Calculated properties

When monoclinic SnZnSi2O6 (C2/c, No. 15) (+1.5% biaxial strain in the (100) plane) is calculated with r2SCAN, the lattice parameter a is 10.77 angstrom, the unit cell dimension b is 9.755 angstrom, the lattice parameter c is 5.522 angstrom, the density is 4.118 g cm⁻³, the mean nearest-neighbour distance is 1.710 angstrom and the shortest Si nearest-neighbour distance is 1.612 angstrom.